Simulation summary

BaSrScBiO6 (space group R3) was studied in DFT (r2SCAN), where its calculated band-gap energy equals 2.45 eV.

C6H18BGaO (space group P21/c) (at 1 GPa) was studied in HSE06+D3, where its calculated band-gap energy equals 7.03 eV.

Within HISS+SOC, C12H8AgN5O3 (space group C2) is found to have a calculated band-gap energy of 4.03 eV.

Ag8In3Sn (space group R3m) (+2% uniaxial strain along [0001]) was studied in DFT (r2SCAN), where its calculated band-gap energy equals 0.00 eV.